Computed values

crystal & case & theory & remark & peak recoil kinetic energy of any single F atom in the slab [eV] \\
\hline
fluorinated monoclinic HfO2(-111), with 18.3 F per nm² & one impact of a neutral 35 eV Ar atom, incident along the normal, aimed at a point 0.1 Å from the highest Hf atom, on a line that passes 0.54 Å from F 1.8 Å above the top and 0.10 Å from Hf at the top, slab at 0 K & r2SCAN molecular dynamics & one trajectory, not a mean & 19.20 \\